Simulation summary

formula	symmetry	case	method	remark	electron effective mass [m_e]	measured
CdSnO2	P21/m	-	r2SCAN	-	0.42	-
HfZr2SiO8	C222	-	PBEsol	-	0.87	-
alpha-quartz SiO2	P3121	+2.4% biaxial strain in the (0001) plane, other dimensions held	r2SCAN	-	0.51	SiO2 (amorphous): electron mass 0.5 m_e (film, tunnelling effective mass, thermally grown thin oxide, Fowler-Nordheim tunnelling)
CdMnZnS3	Imm2	-	PBEsol	not the ground state	0.33	-